Calculated properties

crystal & symmetry & system & method & result \\
\hline
K$_{2}$LiPuBr$_{6}$ & P2$_{1}$/c & - & r2SCAN+rVV10 & minimum lithium–bromine bond distance d$_{min}$ 2.70 Å; minimum plutonium–bromine bond distance d$_{min}$ 2.86 Å; minimum potassium–bromine bond distance d$_{min}$ 3.26 Å \\
Y$_{2}$AuSn & Amm2 & - & DFT-r2SCAN & main component V$_{zz}$ of the EFG tensor at Sn -7.31 ×10²¹ V/m²; asymmetry parameter η of the Sn EFG tensor 0.23 \\
Ti$_{5}$In$_{2}$Ga & I4/mmm & - & DFT-r2SCAN & stiffness matrix element C$_{11}$ 149 GPa; stiffness matrix element C$_{12}$ 109 GPa; stiffness matrix element C$_{13}$ 69.0 GPa; stiffness matrix element C$_{33}$ 166 GPa; stiffness matrix element C$_{44}$ 82.0 GPa; stiffness matrix element C$_{66}$ 95.2 GPa \\
Na5V3F14 & Cccm & - & r2SCAN+U shifted to the HSE06 gap & n$_{a}$(589 nm) 1.47; refractive index along the b axis at 589 nm 1.46; refractive index for 589 nm light polarised parallel to the c-axis 1.48 \\
attakolite (CaMnAl$_{4}$SiO$_{3}$(PO$_{4}$)$_{3}$(OH)$_{5}$) & - & - & r2SCAN+U & energy above the convex hull 0.0 meV/atom; D$_{calc}$ 3.27 g/cm3 \\
SrHgO$_{2}$ & R$\bar{3}$m & - & DFT-r2SCAN & electron DOS mass m$_{de}$ 0.67 m₀; effective conduction band density of states (300 K) 1.4e+19 cm⁻³; energy difference between the first and second conduction bands 3.62 eV; effective mass of a hole (m*$_{h}$) 1.7 m₀; hole DOS effective mass 3.4 m₀; 300 K effective density of valence-band states N$_{V}$ 1.6e+20 cm⁻³ \\
Ag$_{2}$PdF$_{8}$ & C2/m & - & DFT-r2SCAN & conduction-band effective mass 4.30 m₀ \\
Cu6Zn2Al & C2/m & - & DFT-r2SCAN & abs. cross section per particle volume (small sphere in water, 400–700 nm) 22 μm²/μm³; abs. cross section per particle volume (small sphere in water, 700–1350 nm) 1.2 μm²/μm³ \\
YAgSi & P2$_{1}$/m & - & DFT-r2SCAN & DOS at E$_{F}$ 0.087 per eV per atom \\
C$_{6}$H$_{14}$O$_{2}$S$_{2}$ & P$\bar{1}$ & - & DFT-HSE06 & calculated energy gap 5.63 eV \\
RbNaScF$_{5}$ & C2/c & - & r2SCAN + SOC & r2SCAN-calculated gap including spin-orbit effects 7.39 eV \\
Ba3Er2Cu2PtO10 & C2/m & - & r2SCAN+U & average volume per atom 14.2 Å³/atom \\
BaCu$_{2}$GeS$_{4}$ & I$\bar{4}$2m & - & DFT-r2SCAN & calculated dE_g^dir/d ln V 3.35 eV; hydrostatic bulk modulus 58.7 GPa \\
LaIr$_{2}$GeAs & P4/nmm & - & DFT-r2SCAN & abs. cross section per particle volume (small sphere in water, 400–700 nm) 15 μm²/μm³; abs. cross section per particle volume (small sphere in water, 700–1350 nm) 6.3 μm²/μm³ \\
BaRhAg2In4 & R-3m & - & DFT-r2SCAN & lightness (L*) 75; CIELAB a* 5; CIELAB b* 4; C* 6 \\
PdCrTaO$_{6}$ & P4$_{2}$nm & - & r2SCAN+U shifted to the HSE06 gap & RI at 589 nm (polarization ⊥ c) 2.90; refractive index for 589 nm light polarised parallel to the c-axis 3.04 \\
LaZnIn & P6$_{3}$mc & - & DFT-r2SCAN & formation energy -0.60 eV per atom \\
Ag3ZrBr2Cl6 & C2/m & - & r2SCAN+rVV10 & imaginary part of the interband dielectric function at 3 eV 1.4; imaginary part of the interband dielectric function at 5 eV 2.6 \\
PbNbF$_{7}$ & P2$_{1}$/m & - & DFT-r2SCAN & electron DOS mass m$_{de}$ 13 m₀; effective conduction band density of states (300 K) 1.2e+21 cm⁻³; energy difference between the first and second conduction bands 0.00 eV; effective mass of a hole (m*$_{h}$) 2.7 m₀; hole DOS effective mass 4.4 m₀; 300 K effective density of valence-band states N$_{V}$ 2.3e+20 cm⁻³ \\
YbGa$_{4}$Ge$_{2}$ & I4cm & - & DFT-r2SCAN & main component V$_{zz}$ of the EFG tensor at Ge -14.1 ×10²¹ V/m²; asymmetry parameter η of the Ge EFG tensor 0.05; magnitude of the Ge quadrupole coupling constant 66.9 MHz; highest-frequency Ge NQR line 11.1 MHz \\
Ru4ZnSi3 & P4/mmm & 99Ru Mössbauer spectrum & DFT-r2SCAN & isomeric shift of ruthenium referred to Ru metal -0.47 mm/s; ruthenium nuclear quadrupole coupling e²Qq -0.12 mm/s; main component V$_{zz}$ of the EFG tensor at Ru -1.50 ×10²¹ V/m²; asymmetry parameter η of the Ru EFG tensor 0.39 \\
NiPtCuIn & F-43m & - & DFT-r2SCAN & number of electrons in occupied 3d states per Ni atom 8.9; occupied Ni 3d band center relative to the Fermi level -1.38 eV; number of electrons in occupied 5d states per Pt atom 9.1; occupied Pt 5d band center relative to the Fermi level -3.31 eV; number of electrons in occupied 3d states per Cu atom 9.7; occupied Cu 3d band center relative to the Fermi level -3.08 eV \\
Ti$_{2}$Mn$_{3}$Si & P6$_{3}$/mmc & - & DFT-r2SCAN & magnetization M 0.20 Bohr magnetons per atom \\
SrBiFeO$_{4}$ & P2$_{1}$/m & - & r2SCAN+U & electron mass parallel to the a-axis 0.97 m₀; electron effective mass along [010] 1.3 m₀; conduction-band effective mass normal to the (001) plane 22 m₀ \\